First-principles data

1. Cd2ZnS3 [Cmc21, no. 36], temperature: 300, mass of: Zn, mass: 24.3: Boltzmann equation in r2SCAN, with Zn's mass set to 24.3 coherence fraction κ_C/(κ_P + κ_C) at room temperature from r2SCAN BTE calculations with one element's mass modified 1.21 %, four-phonon contribution to the total scattering rate of heat-carrying phonons at room temperature with one element's mass modified (BTE, r2SCAN) 17.4 %, phonon mean free path at 50% cumulative lattice thermal conductivity at room temperature (BTE, r2SCAN, one element's mass changed) 236.4 nm, r2SCAN phonon thermal conductivity in the a direction at room temperature from Boltzmann transport theory with one element's mass artificially altered 6.27 W/mK, r2SCAN lattice thermal conductivity κ_lat in the b direction at room temperature from the Boltzmann transport equation with one element's mass altered 6.82 W/mK, c-axis lattice thermal conductivity at room temperature from the Boltzmann transport equation in r2SCAN with the atomic mass of one element altered 7.38 W/mK
2. BiScO3 [C2/c, no. 15], temperature: 300, mass of: Bi, mass: 138.9: Boltzmann equation in r2SCAN, with Bi's mass set to 138.9 coherence fraction κ_C/(κ_P + κ_C) at room temperature from r2SCAN BTE calculations with one element's mass modified 19.68 %, four-phonon contribution to the total scattering rate of heat-carrying phonons at room temperature with one element's mass modified (BTE, r2SCAN) 18.8 %, phonon mean free path at 50% cumulative lattice thermal conductivity at room temperature (BTE, r2SCAN, one element's mass changed) 11.8 nm, r2SCAN phonon thermal conductivity in the a direction at room temperature from Boltzmann transport theory with one element's mass artificially altered 2.77 W/mK, r2SCAN lattice thermal conductivity κ_lat in the b direction at room temperature from the Boltzmann transport equation with one element's mass altered 2.41 W/mK, c-axis lattice thermal conductivity at room temperature from the Boltzmann transport equation in r2SCAN with the atomic mass of one element altered 2.38 W/mK
3. MgHgSi2P4 [I-4, no. 82], temperature: 300, grain: 20, mass of: Hg, mass: 24.3: Boltzmann equation in r2SCAN, with Hg's mass set to 24.3 coherence fraction κ_C/(κ_P + κ_C) at room temperature from r2SCAN BTE calculations with one element's mass modified 1.01 %, four-phonon contribution to the total scattering rate of heat-carrying phonons at room temperature with one element's mass modified (BTE, r2SCAN) 12.2 %, phonon mean free path at 50% cumulative lattice thermal conductivity at room temperature (BTE, r2SCAN, one element's mass changed) 182.1 nm, r2SCAN phonon thermal conductivity in the a direction at room temperature from Boltzmann transport theory with one element's mass artificially altered 16.33 W/mK, r2SCAN lattice thermal conductivity κ_lat in the b direction at room temperature from the Boltzmann transport equation with one element's mass altered 16.33 W/mK, c-axis lattice thermal conductivity at room temperature from the Boltzmann transport equation in r2SCAN with the atomic mass of one element altered 17.09 W/mK
4. KInTe2 [I4/mcm, no. 140], temperature: 300, mass of: K, mass: 85.5: Boltzmann equation in r2SCAN+rVV10, with K's mass set to 85.5 coherence fraction κ_C/(κ_P + κ_C) at room temperature from r2SCAN BTE calculations with one element's mass modified 5.11 %, four-phonon contribution to the total scattering rate of heat-carrying phonons at room temperature with one element's mass modified (BTE, r2SCAN) 16.6 %, phonon mean free path at 50% cumulative lattice thermal conductivity at room temperature (BTE, r2SCAN, one element's mass changed) 13.5 nm, r2SCAN phonon thermal conductivity in the a direction at room temperature from Boltzmann transport theory with one element's mass artificially altered 0.91 W/mK, r2SCAN lattice thermal conductivity κ_lat in the b direction at room temperature from the Boltzmann transport equation with one element's mass altered 0.91 W/mK, c-axis lattice thermal conductivity at room temperature from the Boltzmann transport equation in r2SCAN with the atomic mass of one element altered 2.23 W/mK
5. chalcopyrite AgAlTe2, temperature: 300, grain: 20, mass of: Ag, mass: 63.5: Boltzmann equation in r2SCAN, with Ag's mass set to 63.5 coherence fraction κ_C/(κ_P + κ_C) at room temperature from r2SCAN BTE calculations with one element's mass modified 4.00 %, four-phonon contribution to the total scattering rate of heat-carrying phonons at room temperature with one element's mass modified (BTE, r2SCAN) 27.0 %, phonon mean free path at 50% cumulative lattice thermal conductivity at room temperature (BTE, r2SCAN, one element's mass changed) 62.1 nm, r2SCAN phonon thermal conductivity in the a direction at room temperature from Boltzmann transport theory with one element's mass artificially altered 2.46 W/mK, r2SCAN lattice thermal conductivity κ_lat in the b direction at room temperature from the Boltzmann transport equation with one element's mass altered 2.46 W/mK, c-axis lattice thermal conductivity at room temperature from the Boltzmann transport equation in r2SCAN with the atomic mass of one element altered 2.18 W/mK
6. MgHgTe2 [I-42d, no. 122], temperature: 300, mass of: Hg, mass: 24.3: Boltzmann equation in r2SCAN+rVV10, with Hg's mass set to 24.3 coherence fraction κ_C/(κ_P + κ_C) at room temperature from r2SCAN BTE calculations with one element's mass modified 7.48 %, four-phonon contribution to the total scattering rate of heat-carrying phonons at room temperature with one element's mass modified (BTE, r2SCAN) 34.1 %, phonon mean free path at 50% cumulative lattice thermal conductivity at room temperature (BTE, r2SCAN, one element's mass changed) 45.6 nm, r2SCAN phonon thermal conductivity in the a direction at room temperature from Boltzmann transport theory with one element's mass artificially altered 1.98 W/mK, r2SCAN lattice thermal conductivity κ_lat in the b direction at room temperature from the Boltzmann transport equation with one element's mass altered 1.98 W/mK, c-axis lattice thermal conductivity at room temperature from the Boltzmann transport equation in r2SCAN with the atomic mass of one element altered 1.77 W/mK
7. NaYSe2 [R-3m, no. 166], temperature: 300, mass of: Na, mass: 6.9: Boltzmann equation in r2SCAN, with Na's mass set to 6.9 coherence fraction κ_C/(κ_P + κ_C) at room temperature from r2SCAN BTE calculations with one element's mass modified 1.80 %, four-phonon contribution to the total scattering rate of heat-carrying phonons at room temperature with one element's mass modified (BTE, r2SCAN) 10.3 %, phonon mean free path at 50% cumulative lattice thermal conductivity at room temperature (BTE, r2SCAN, one element's mass changed) 21.4 nm, r2SCAN phonon thermal conductivity in the a direction at room temperature from Boltzmann transport theory with one element's mass artificially altered 5.70 W/mK, r2SCAN lattice thermal conductivity κ_lat in the b direction at room temperature from the Boltzmann transport equation with one element's mass altered 5.70 W/mK, c-axis lattice thermal conductivity at room temperature from the Boltzmann transport equation in r2SCAN with the atomic mass of one element altered 1.99 W/mK
8. AgZn2AlTe4 [I-42m, no. 121], temperature: 300, mass of: Ag, mass: 63.5: Boltzmann equation in r2SCAN+rVV10, with Ag's mass set to 63.5 coherence fraction κ_C/(κ_P + κ_C) at room temperature from r2SCAN BTE calculations with one element's mass modified 1.55 %, four-phonon contribution to the total scattering rate of heat-carrying phonons at room temperature with one element's mass modified (BTE, r2SCAN) 23.6 %, phonon mean free path at 50% cumulative lattice thermal conductivity at room temperature (BTE, r2SCAN, one element's mass changed) 154.3 nm, r2SCAN phonon thermal conductivity in the a direction at room temperature from Boltzmann transport theory with one element's mass artificially altered 6.08 W/mK, r2SCAN lattice thermal conductivity κ_lat in the b direction at room temperature from the Boltzmann transport equation with one element's mass altered 6.08 W/mK, c-axis lattice thermal conductivity at room temperature from the Boltzmann transport equation in r2SCAN with the atomic mass of one element altered 5.69 W/mK
9. Cu2CdGeTeS3 [Cm, no. 8], temperature: 300, mass of: Cd, mass: 65.4: Boltzmann equation in r2SCAN, with Cd's mass set to 65.4 coherence fraction κ_C/(κ_P + κ_C) at room temperature from r2SCAN BTE calculations with one element's mass modified 2.89 %, four-phonon contribution to the total scattering rate of heat-carrying phonons at room temperature with one element's mass modified (BTE, r2SCAN) 14.9 %, phonon mean free path at 50% cumulative lattice thermal conductivity at room temperature (BTE, r2SCAN, one element's mass changed) 115.2 nm, r2SCAN phonon thermal conductivity in the a direction at room temperature from Boltzmann transport theory with one element's mass artificially altered 4.07 W/mK, r2SCAN lattice thermal conductivity κ_lat in the b direction at room temperature from the Boltzmann transport equation with one element's mass altered 4.03 W/mK, c-axis lattice thermal conductivity at room temperature from the Boltzmann transport equation in r2SCAN with the atomic mass of one element altered 3.82 W/mK
10. antiperovskite Ca3SnO, temperature: 300, mass of: Sn, mass: 72.6: Boltzmann equation in r2SCAN, with Sn's mass set to 72.6 coherence fraction κ_C/(κ_P + κ_C) at room temperature from r2SCAN BTE calculations with one element's mass modified 3.46 %, four-phonon contribution to the total scattering rate of heat-carrying phonons at room temperature with one element's mass modified (BTE, r2SCAN) 12.1 %, phonon mean free path at 50% cumulative lattice thermal conductivity at room temperature (BTE, r2SCAN, one element's mass changed) 14.2 nm, r2SCAN phonon thermal conductivity in the a direction at room temperature from Boltzmann transport theory with one element's mass artificially altered 7.74 W/mK, r2SCAN lattice thermal conductivity κ_lat in the b direction at room temperature from the Boltzmann transport equation with one element's mass altered 7.74 W/mK, c-axis lattice thermal conductivity at room temperature from the Boltzmann transport equation in r2SCAN with the atomic mass of one element altered 7.74 W/mK
11. gamma-GeTe [Pnma, no. 62], temperature: 300, mass of: Ge, mass: 118.7: Boltzmann equation in r2SCAN+rVV10, with Ge's mass set to 118.7 coherence fraction κ_C/(κ_P + κ_C) at room temperature from r2SCAN BTE calculations with one element's mass modified 2.00 %, four-phonon contribution to the total scattering rate of heat-carrying phonons at room temperature with one element's mass modified (BTE, r2SCAN) 18.0 %, phonon mean free path at 50% cumulative lattice thermal conductivity at room temperature (BTE, r2SCAN, one element's mass changed) 21.1 nm, r2SCAN phonon thermal conductivity in the a direction at room temperature from Boltzmann transport theory with one element's mass artificially altered 0.79 W/mK, r2SCAN lattice thermal conductivity κ_lat in the b direction at room temperature from the Boltzmann transport equation with one element's mass altered 5.16 W/mK, c-axis lattice thermal conductivity at room temperature from the Boltzmann transport equation in r2SCAN with the atomic mass of one element altered 2.16 W/mK
12. Sr3GeN3 [R-3], temperature: 300, mass of: Sr, mass: 40.1: Boltzmann equation in r2SCAN, with Sr's mass set to 40.1 coherence fraction κ_C/(κ_P + κ_C) at room temperature from r2SCAN BTE calculations with one element's mass modified 5.88 %, four-phonon contribution to the total scattering rate of heat-carrying phonons at room temperature with one element's mass modified (BTE, r2SCAN) 3.7 %, phonon mean free path at 50% cumulative lattice thermal conductivity at room temperature (BTE, r2SCAN, one element's mass changed) 46.2 nm, r2SCAN phonon thermal conductivity in the a direction at room temperature from Boltzmann transport theory with one element's mass artificially altered 5.76 W/mK, r2SCAN lattice thermal conductivity κ_lat in the b direction at room temperature from the Boltzmann transport equation with one element's mass altered 5.76 W/mK, c-axis lattice thermal conductivity at room temperature from the Boltzmann transport equation in r2SCAN with the atomic mass of one element altered 5.26 W/mK